Computed values

r²SCAN+D3(BJ) predicts that Ti2Sn3S7Se3 [P3m1, no. 156] has a formation energy of -0.9 eV per atom.

DFT (PBEsol) predicts that Mg2Cd4SeTe5 [P3m1, no. 156] has an elastic constant C13 of 28.17 GPa, an elastic constant C33 of 65.38 GPa, an elastic constant C44 of 11.61 GPa, a Poisson's ratio (Hill average) of 0.352, a longitudinal speed of sound in a polycrystal of 3.380 km/s and a transverse speed of sound in a polycrystal of 1.616 km/s.

hybrid DFT (HSE06) predicts that tetragonal tungsten trioxide [P4/ncc, no. 130] (ε = +3% along [110], all other strain components zero) (remark: doubtful; without LO-TO splitting) has a highest zone-center phonon frequency of 1095 cm⁻¹.

DFT (r2SCAN) predicts that KCuH2 [C2/m, no. 12] (remark: without LO-TO splitting) has a highest zone-center phonon frequency of 1390 cm⁻¹.